DFT results

HSE06 ΔSCF on r²SCAN geometries run on amorphous InGaZnO4 (cooled at 270 K/ps), O atom (neighbours Ga at 1.85 Å (which has 4 O), Ga at 1.85 Å (4 O), In at 2.26 Å (5 O); 2.37 Å from the defect) at an O vacancy (charge +2; the missing O was bonded to 2 Ga and 1 Zn; nearest metals Ga at 2.1 Å, Ga at 2.7 Å, Zn at 2.7 Å, Ga at 3.4 Å and Zn at 3.9 Å) (remark: not checked against measurements; a learned potential made the glass; without the cell's charged background, about 0.2 eV higher per unit of positive charge) finished: core-level O 1s binding-energy shift (relative to its element's mean in the defect-free film) = 1.02 eV
r²SCAN ΔSCF run on alpha-quartz silicon(IV) oxide, defect pair of a Si vacancy and interstitial H, charge -3, atom: O with 1 H at 1.06 Å and 1 Si at 1.58 Å, 1.1 Å from the defect (remark: such values missed their lab check; an unsure alignment) finished: core-level O 1s binding-energy shift (relative to the perfect crystal) = -3.69 eV, initial-state part of the O 1s shift (relative to the perfect crystal) = -3.59 eV